## Ba8ORh2 (space group C2/m)
r2SCAN+rVV10 results
average partial charge on barium by Bader partitioning: 0.64 e
average partial charge on rhodium by Bader partitioning: -1.83 e
average partial charge on oxygen by Bader partitioning: -1.48 e

## C4H20Cl4CoN2O4 (space group P-1)
r2SCAN+U+rVV10 results
elastic stiffness C24: 0.9 GPa
elastic stiffness C25: 0.8 GPa
elastic stiffness C26: 1.8 GPa
elastic stiffness C34: 1.7 GPa
elastic stiffness C35: 4.5 GPa
elastic stiffness C36: 0.8 GPa

## CuPt12Zn3 (space group P4/mmm)
r2SCAN results
mean atomic volume: 14.7 Å^3/atom

## KPPbSe4 (space group P2_1/m)
r2SCAN+rVV10 results
n(K 3p) per atom summed over filled states: 6.0
occupied K 3p band center relative to the valence band maximum: -13.43 eV
n(Pb 6s) per atom summed over filled states: 2.0
occupied Pb 6s band center relative to the valence band maximum: -6.83 eV
n(Pb 6p) per atom summed over filled states: 1.5
n(P 3p) per atom summed over filled states: 2.9

## La2Au3Zn4Ga (space group P-4m2)
r2SCAN results
ΔE_f: -0.60 eV/atom

## BaMg9Pd3 (space group C2/m)
r2SCAN results
elastic stiffness C46: 1.7 GPa

## NaCu2UI8 (space group P-1)
r2SCAN+U results
highest spin moment in any atom-centred sphere: 2.09 μ_B

## C16H11MnN4O3 (space group P-1)
r2SCAN+rVV10 results
ΔE_f: -0.12 eV/atom